Simulation summary

NiPtFeTa in P4mm, no. 99 / DFT-PBE / mass density: 14.39 g/cm³ / avg. NN distance r$_{NN}$: 2.614 Å / lattice parameter a: 2.770 Å / c: 7.381 Å / avg. NN distance at the Ta site (12 neighbors): 2.770 Å
NbCrS$_4$ in P$\bar{6}$m2, no. 187, +2.4% biaxial strain parallel to (0001), zero out-of-plane strain / r²SCAN+rVV10 (remark: doubtful) / electronic DOS in a window of about ±0.2 eV centered on the Fermi energy: 0.553 states/eV per atom / strain energy per atom: 15.92 meV atom⁻¹ / mean in-plane stress (negative in compression): 5.556 GPa
Mg$_2$STe in P3m1, no. 156 / DFT-PBEsol (remark: without LO-TO splitting) / top zone-centre optical mode: 344 1/cm
Ni$_2$Pt$_2$SiGe$_3$ in Pm, no. 6 / PET-OMat-S (machine-learned potential) / G$_H$: 46.23 GPa / Hill Young's modulus E$_H$: 124.5 GPa
LiH$_2$OBr in Cmcm, no. 63 / HSE06@PBE / calculated band-gap energy: 5.81 eV
rhombohedral NbLiO$_3$ in R3c, no. 161, uniaxially strained by +1% along [11$\bar{2}$0] / PET-MAD-S 1.6+D3(BJ) (machine-learned potential) / strain energy per atom: 0.519 meV atom⁻¹ / σ (uniaxial, tension positive): 1.647 GPa
TlCsF$_3$ in Fm$\bar{3}$m, no. 225, under biaxial strain of +0.8% in the (110) plane / PET-OMAD-S (machine-learned potential) / cell volume per atom: 21.8 Å^3/atom
GeSi$_2$N$_4$ in Pm, no. 6, under biaxial strain of +2% in the (001) plane / DFT-PBE (remark: doubtful) / strain energy per atom: 11.07 meV atom⁻¹
HgBiO2 in P21/m / PBE+D3 / electronic DOS in a window of about ±0.2 eV centered on the Fermi energy: 0.096 states/eV per atom
Hg$_2$SnCdTe$_4$ in Pmmm, no. 47 / PET-MAD-S 1.6 (machine-learned potential) / bulk modulus K: 48 GPa
SbInSeTe2 in R3m, on the lattice of SbGaSeTe2 / PBE+D3(BJ) / electronic DOS in a window of about ±0.2 eV centered on the Fermi energy: 0.135 states/eV per atom
Li2BiNbO6 in R-3 / HSE06@PBE / calculated band-gap energy: 2.56 eV